Computed values

We ran SevenNet-0 (machine-learned potential) on a neutral Zr vacancy (V_Zr) in ZrRhNiIn (F-43m) (32 atoms per supercell, pure elements as reference) and found that its E_f is 2.25 eV.
When Pd8In (I4/mmm) is calculated with LDA (VWN), the density of states N(E) averaged over approximately EF ± 0.4 eV is 1.157 states/eV per atom.
When the (10-10) Y4PdZn2Al surface (R-3m) (5.7 Å thin film) is calculated with r²SCAN, the surface energy σ is 1.25 J/m2.
When Nb5VMo6Si4 (C2) is calculated with r²SCAN, the ΔEf is -0.45 eV atom⁻¹.
We ran r²SCAN on Ag2HgSiSe2Te2 (C2) and found that its mean atomic volume is 28.8 Å3/atom.
We ran r2SCAN+D3(BJ)-ATM on the (100) TiVAl2 surface (I4/mmm) (9.6 Å thin film) and found that its density of states N(E) averaged over approximately EF ± 0.2 eV is 0.728 states/eV per atom.
We ran HSE06 on hexagonal BN and found that its calculated E_gap is 5.49 eV. Measurements on BN (P63/mmc) find a band gap of 6.4 eV (hexagonal, approximate).
We ran r²SCAN on Zr substituting for Ta in Ca2LaTaO6 (R-3) (1 in 7) and found that its total magnetic moment per cell is 1 μ_B and its largest local magnetic moment (spin contribution) is 0.090 μ_B.